Computed values

Task: estimate the PBE0-D3(BJ)//ωB97X-D3(BJ) result for the gas-phase dissociative ionization e⁻ + GaMe(O2CH) → GaMe⁺ + O2CH + 2 e⁻ (remark: not checked against measurements).
Answer: 0 K thermochemical limit for the reaction 10.81 eV

Q: What does r2SCAN-D4//ωB97X-D3(BJ) give for F⁻ formation from gaseous CH2FCF3 by electron-induced ion-pair dissociation, leaving CH2FCF2⁺ (parent molecule: 1,1,1,2-tetrafluoroethane) (remark: not checked against measurements)?
A: The 0 K thermochemical limit for the reaction is 10.27 eV.

Task: estimate the CCSD(T)//ωB97X-D3(BJ) result for the gas-phase ion-pair formation e⁻ + InMe(OH)2 → In(OH)2⁻ + CH3⁺ + e⁻ (remark: not checked against measurements).
Answer: 0 K thermochemical limit for the reaction 10.03 eV

Q: What does CCSD(T)//ωB97X-D3(BJ) give for the gas-phase dissociative ionization e⁻ + CF2Br → CF2 + Br⁺ + 2 e⁻ (remark: not checked against measurements)?
A: The 0 K thermochemical limit for the reaction is 12.98 eV.

Task: estimate the B2GP-PLYP-D3(BJ)//ωB97X-D3(BJ) result for the gas-phase dissociative electron attachment e⁻ + Rh(allyl)(CO)2 → Rh(CO)2 + allyl⁻ (remark: not checked against measurements).
Answer: 0 K thermochemical limit for the reaction 3.04 eV

Task: estimate the ωB97M-V//ωB97X-D3(BJ) result for the gas-phase dissociative ionization e⁻ + SiCl(OMe)2 → SiCl(OMe)⁺ + OCH3 + 2 e⁻ (remark: not checked against measurements).
Answer: 0 K thermochemical limit for the reaction 11.81 eV

Q: What does PBE0-D3(BJ)//ωB97X-D3(BJ) give for the gas-phase DEA reaction InHI + e⁻ → InI + H⁻ (remark: not checked against measurements)?
A: The 0 K thermochemical limit for the reaction is 0.28 eV.

Task: estimate the r2SCAN-D4//ωB97X-D3(BJ) result for C2H3⁻ formation by dissociative electron capture in gaseous PH2(vinyl) with loss of neutral PH2 (remark: not checked against measurements).
Answer: 0 K thermochemical limit for the reaction 2.69 eV

Q: What does ωB97M-V//ωB97X-D3(BJ) give for F⁻ formation from gaseous TiHF2 by electron-induced ion-pair dissociation, leaving TiHF⁺ (remark: not checked against measurements)?
A: The 0 K thermochemical limit for the reaction is 10.60 eV.

Q: What does PBE0-D3(BJ)//ωB97X-D3(BJ) give for the gas-phase ion-pair formation e⁻ + WHF → WH⁺ + F⁻ + e⁻ (remark: not checked against measurements)?
A: The 0 K thermochemical limit for the reaction is 10.39 eV.

Task: estimate the B2GP-PLYP-D3(BJ)//ωB97X-D3(BJ) result for the gas-phase dissociative electron attachment e⁻ + MoO2(Me-amd)2 → MoO2(Me-amd) + Me-amd⁻ (Me-amd: N,N'-dimethylacetamidinato) (remark: not checked against measurements).
Answer: 0 K thermochemical limit for the reaction 1.47 eV

Q: What does PBE0-D3(BJ)//ωB97X-D3(BJ) give for the IF3⁻ + F dissociation channel of electron attachment to an isolated IF4 molecule (remark: not checked against measurements)?
A: The 0 K thermochemical limit for the reaction is -0.81 eV.

Q: What does PBE0-D3(BJ)//ωB97X-D3(BJ) give for the gas-phase dissociative electron attachment e⁻ + TaCl3Br → TaCl3 + Br⁻ (remark: not checked against measurements; a ground state's spin is unsure)?
A: The 0 K thermochemical limit for the reaction is 0.50 eV.

Task: estimate the ωB97M-V//ωB97X-D3(BJ) result for the gas-phase ion-pair formation e⁻ + SiMe(OMe)3 → Si(OMe)3⁺ + CH3⁻ + e⁻ (remark: not checked against measurements).
Answer: 0 K thermochemical limit for the reaction 10.13 eV

Q: What does PBE0-D3(BJ)//ωB97X-D3(BJ) give for the gas-phase dissociative electron attachment e⁻ + CHF2CHF → CHF=CHF + F⁻ (parent molecule: 1,2,2-trifluoroethyl radical) (remark: not checked against measurements)?
A: The 0 K thermochemical limit for the reaction is -0.72 eV.

Q: What does B2GP-PLYP-D3(BJ)//ωB97X-D3(BJ) give for the gas-phase ion-pair formation e⁻ + AlMe2(Me-amd) → AlMe(Me-amd)⁺ + CH3⁻ + e⁻ (Me-amd: N,N'-dimethylacetamidinato) (remark: not checked against measurements)?
A: The 0 K thermochemical limit for the reaction is 8.49 eV.